Computed values

Within r2SCAN+U, orthorhombic Ti2FeBa4O10 (Cmce, orthorhombic) (at 300 K) is found to have a lattice thermal conductivity κ_L of an individual 100 nm crystallite along the a axis of 1.9 W/(m·K), a b-axis lattice thermal conductivity of a single 100 nm grain of 1.2 W/(m·K) and a lattice thermal conductivity along the c axis within a single 100 nm grain of 1.8 W/(m·K).

tetragonal MnMg4Te4Se (I-4, tetragonal) was studied in HSE06, where its ε_∞ equals 5.05, its refractive index n equals 2.25, its birefringence magnitude equals 0.001, its sub-bandgap reflectance equals 0.148 and its electronic polarizability equals 43.0 Å³ per formula unit.

Cu2Mg7O9 (P-1) (at 600 K) was studied in r2SCAN, where its third-order force as a percentage of the second-order force for classical thermal displacements equals 20 and its 4ph percentage of the scattering rate of heat-carrying modes equals 13.

Within HSE06, monoclinic cobalt pyrovanadate (C2/m, monoclinic) is found to have an ε_∞ of 4.95, a refractive index n of 2.22, a birefringence magnitude of 0.065, a sub-bandgap reflectance of 0.144 and an electronic polarizability of 17.9 Å³ per formula unit.

hexagonal Au2Th (P6/mmm, hexagonal) was studied in PBEsol with spin–orbit coupling, where its phonon energy at which the cumulative resistivity at 77 K reaches 50% of its total equals 8.9 meV.

Within r2SCAN, AgPtIrO6 (P-31c) (at 300 K) is found to have a median phonon mean free path for heat conduction of 40 nm, a median group velocity of heat-carrying phonons of 2.3 km/s and a median phonon lifetime (heat-carrying modes) of 16 ps.

Within r2SCAN, Gd2S3 (Pnma) (at 600 K) is found to have a lattice thermal conductivity κ_L of an individual 100 nm crystallite along the a axis of 0.97 W/(m·K), a b-axis lattice thermal conductivity of a single 100 nm grain of 1.6 W/(m·K) and a lattice thermal conductivity along the c axis within a single 100 nm grain of 0.85 W/(m·K).

Within r2SCAN and HSE06, monoclinic AlCuAg2O4 (P2/m, monoclinic) is found to have a frequency ω of the strongest infrared-active mode of 493 cm-1, an integrated intensity of the strongest infrared absorption band of 1378 km/mol, a ΣI_IR of 4099 km/mol and a maximum polar LO phonon wavenumber of 644 cm-1.

hexagonal SnAgY (P63mc, hexagonal) was studied in r2SCAN, where its plasma energy ħω_p equals 1.8 eV, its rms Fermi velocity √⟨v_F²⟩ equals 0.49 ×10⁶ m/s, its D(E_F) including both spins equals 0.12 per eV per atom, its electron-phonon coupling strength equals 0.08, its transport e-ph coupling strength (λ_tr) equals 0.09 and its energy below which phonons contribute 50% of the transport coupling constant λ_tr equals 12 meV.

P-type carriers in monoclinic monopotassium phosphoramidate (P21/c, monoclinic) was studied in r2SCAN with spin–orbit coupling (remark: The holes are so heavy that they may hop rather than move in bands, which the calculation assumes), where its maximum power factor divided by relaxation time at 300 K equals 2.2 ×10¹⁰ W/(m K² s), its maximum power factor divided by relaxation time at 600 K equals 1.4 ×10¹⁰ W/(m K² s) and its maximum power factor divided by relaxation time at 900 K equals 1.0 ×10¹⁰ W/(m K² s).

Within HSE06, SrRh2O6 (P-31m) is found to have an ε_∞ of 13.0, a refractive index n of 3.60, a birefringence magnitude of 2.042, a sub-bandgap reflectance of 0.320 and an electronic polarizability of 23.7 Å³ per formula unit.

orthorhombic potassium strontium phosphate (Pnma, orthorhombic) was studied in HSE06, where its ε_∞ equals 2.63, its refractive index n equals 1.62, its birefringence magnitude equals 0.002, its sub-bandgap reflectance equals 0.056 and its electronic polarizability equals 8.25 Å³ per formula unit.